crystal & case & method & result \\
\hline
Si(100)-2×1 with the dangling bond of every dimer atom saturated by one H & etch step (*Si)SiBr3 + HBr(g) → *SiH + SiBr4(g) (HBr breaking the last Si-Si back bond; once the site has reacted with 2 HBr), 1.18 nm² cell & r2SCAN+rVV10 & Si-Br distance at the transition state (a bond that the reaction forms) 3.04 Å; Si-H distance at the transition state (a bond that the reaction forms) 2.41 Å; bromine–hydrogen separation in the transition state for the bond that breaks 1.80 Å; scissile Si–Si bond length in the transition-state geometry 2.92 Å; TS imaginary frequency (lower bound) 630 cm^-1 \\
α-cristobalite SiO2(101) with 4.9 single silanols per nm² & etch step (*O)3SiF + HBr(g) → (*O)2SiBrF + *OH (HBr breaking the Si-O back bond), 1.63 nm² cell & r2SCAN+rVV10 & Si-Br distance at the transition state (a bond that the reaction forms) 2.54 Å; O-H distance at the transition state (a bond that the reaction forms) 1.01 Å; bromine–hydrogen separation in the transition state for the bond that breaks 2.07 Å; silicon–oxygen separation in the transition state for the bond that breaks 1.82 Å \\